Task: estimate the r2SCAN+rVV10 result for K2AgYCl6 (P21/c, #14).
Answer: K 3p orbital occupancy per atom 6.0, normalized first moment of the occupied K 3p projected density of states about the VBM -12.11 eV, Ag 4d orbital occupancy per atom 9.9, normalized first moment of the occupied Ag 4d projected density of states about the VBM -1.42 eV, Y 4d orbital occupancy per atom 1.6 and Cl 3p orbital occupancy per atom 5.6